compound; symmetry; system; method; remark; result
amorphous SiO₂ with 4.1 OH groups/nm²; -; "N atom (in C2H7NSi; bonded to 2 C and Si) of the adsorbed product of the step O-H* + O-SiH(NMe2)2* → (O)2SiH(NMe2)* + HNMe2 (earlier: SiH(NMe2)3 binds at O-H and loses NMe2 as HNMe2), adsorption density 0.69 nm⁻²"; r2SCAN+rVV10; "one small patch, and a learned potential made the glass; the surface is metastable, as it has a lower form; the product may have lower forms"; "N-C bond distance 1.45 Å; N-Si bond distance 1.68 Å; height h above the top non-H atom of the adsorbate-free slab 1.9 Å"
gas-phase ligand-exchange reaction IrF₆ + SiH₂Cl₂ → IrClF₅ + SiH₂ClF; -; -; ωB97M-V//ωB97X-D3(BJ); "not checked against measurements; strong spin-orbit coupling is left out"; "enthalpy of reaction at 298 K -74.1 kJ mol⁻¹; reaction Gibbs free energy (T = 100 °C, p = 1 bar) -81.8 kJ mol⁻¹; reaction Gibbs free energy (T = 200 °C, p = 1 bar) -83.8 kJ mol⁻¹; reaction Gibbs free energy (T = 300 °C, p = 1 bar) -85.8 kJ mol⁻¹; reaction Gibbs free energy (T = 400 °C, p = 1 bar) -87.8 kJ mol⁻¹"
SiI on Si-terminated hexagonal MoSi₂(101̄1); -; -; rev-vdW-DF2; this method missed its lab check; energy of formation from SiH₄(g), HI(g) and H₂(g) -1.83 eV
amorphous TiO2 with 4.1 OH per nm²; -; "reaction Ru(tmm)(CO)3 → Ru(tmm)(CO)2* + CO (Ru(tmm)(CO)3 = tricarbonyl(trimethylenemethane)ruthenium) at a full inhibitor layer of pyridine (bound by pyridine + H* → C5H6N*; 1.4 per nm²), less one molecule per cell,, 1.46 nm² cell"; HSE06-D3(BJ)//r2SCAN+rVV10; "not checked against measurements; an unconfirmed saddle; one patch of a glass that a learned potential made"; "transition-state energy relative to the separated reactants 1.05 eV; activation barrier from the adsorbed state 1.83 eV; transition-state destabilization by the inhibitor (positive if raised), inhibited minus uninhibited surface at their respective best sites 0.24 eV"
diamond (carbon); -; titanium interstitial, charge state 0, defect concentration 1×10²⁰ cm⁻³, T = 300 K, within the RTA; r2SCAN + T-matrix and Boltzmann transport; this method missed its lab check; "vibrational frequency below which modes carry 50% of the phonon heat flux 4.4 THz; phonon mean free path at 50% cumulative thermal conductivity 2000 nm"
bixbyite In2O3; Ia-3; Be on In's site, C2-symmetric In site, charge -1, Be relaxed off the site, no free-carrier scattering, 1e20 defects/cm³; PBEsol (partly with r2SCAN force constants) + T-matrix and Boltzmann transport; "the same calculation in r2SCAN missed its lab check on dopants that give free carriers; the defect's scattering is probably a little low"; "suppression of the phonon thermal conductivity at room temperature 16 %; Δ(1/κ) at room temperature 15 m K/kW"
indium gallium zinc oxide; #10; vacancy on the zinc sublattice next to the hydrogen interstitial, ordered cations, spin moment of 1 μB in the +2 charge state and 0 μB in the +1 charge state; r²SCAN; one charge would lose its carrier to a band; "generalized coordinate change ΔQ, charge states +2/+1 1.94 amu^½ Å; maximum displacement of any atom between the q = +2 and q = +1 geometries 0.15 Å"
gas-phase DI channel e⁻ + TaF₂(NH₂) → 2e⁻ + TaF(NH₂)⁺ + F; -; -; r2SCAN-D4//ωB97X-D3(BJ); "not checked against measurements; a ground state's spin is unsure"; 0 K thermochemical threshold energy 13.63 eV
dissociation of adsorbed SiH₂ into adsorbed SiH and H on Si/Ti-terminated C54 TiSi₂(131) (a < b < c setting); -; -; harmonic transition-state theory on rev-vdW-DF2; this method missed its lab check on barriers; "log10 of the rate constant of the forward reaction in s⁻¹ at 200 °C 10.5; log10 of the rate constant of the forward reaction in s⁻¹ at 300 °C 11.0; log10 of the rate constant of the forward reaction in s⁻¹ at 400 °C 11.4; log10(k_rev/s⁻¹) at 300 °C, per site at unit coverages 10.8"
cobalt disilicide; #225; substrate-free layer, 0.75 nm thick, parallel to the (110) plane, 4 atomic layers thick, top surface covered by an ordered nitrogen overlayer at 5 atoms nm⁻², T = 300 K, current ∥ [11̄0]; r²SCAN; not checked against measurements; "width-normalised Sharvin conductance G_Sh/W 4.96 G₀/nm; ballistic Landauer conductance per cross-sectional area G/A 0.512 ×10¹⁵ S/m²; specific ballistic conductance (G/A) divided by its bulk value 0.641; σ/σ_bulk (same constant τ) 0.417; ballistic conductance relative to the clean film along the same crystal direction 0.684"
Si2N2O; Cmc21; Sn on Si's site, charge -1, spin 1/2, about C1 symmetry, nucleus: Si with 1 O at 1.64 Å and 3 N at 1.66 to 1.72 Å, 3.09 Å from the atom with the most spin; DD-PBE0 on HSE06 geometries; "this charge is never the stable one; the isotropic part lacks core polarization"; "²⁹Si a_iso 6.59 MHz; ²⁹Si anisotropic hyperfine parameter b (with A∥ = a + 2b) -0.86 MHz"
hydrogen interstitial defect in amorphous In-Ga-Zn oxide of metal composition In:Ga:Zn = 2:1:1; -; -1 charge state, hydroxyl O coordinated to Ga (1.91 Å), Zn (2.00 Å) and In (2.47 Å), H 2.07 Å from its second-nearest O; r²SCAN; "a learned potential made the glass; this method's wavenumbers just missed their lab check"; "harmonic ν(O-H) 3449 1/cm; O–H distance 0.981 Å; Bader charge of H 0.58 e"
the reaction NH2* → NH* + H* on Ni/Si-terminated NiSi(111); -; -; rev-vdW-DF2; this method missed its lab check; intrinsic activation energy of the surface step, from the adsorbed reactant 0.87 eV
free-standing (010) slab of polar orthorhombic (Pca21) Hf₀.₅Zr₀.₅O₂ with 2 cation layers; -; polar c axis, layer-by-layer Hf/Zr ordering, no adsorbates; r2SCAN+rVV10; "not checked against measurements; the film left that phase as it relaxed, and what it became depends on the search"; ⟨q_Bader⟩ of cations in cation layer 1 (surface layer = 1, average of both faces) 2.56 e
bare Mo(110); -; "reaction MoO2(acac)2 → C10H13MoO6* + H* (by C-H scission; MoO2(acac)2 = bis(acetylacetonato)dioxomolybdenum), 1.54 nm² cell"; optB88-vdW//r2SCAN+rVV10; "not checked against measurements; other bonds change too"; reaction energy with the products still adsorbed and the surface annealed, referenced to the separated reactants -6.62 eV
Zn-doped stepped Ru(101̄5) (one dopant atom on the Ru site 3.9 Å below the surface); -; -; BEEF-vdW on rescaled rev-vdW-DF2 geometries; the same calculation in rev-vdW-DF2 missed its lab check on pure metals; reaction energy ΔE for host + Zn(s) → Zn-substituted host + Ru(s) 0.37 eV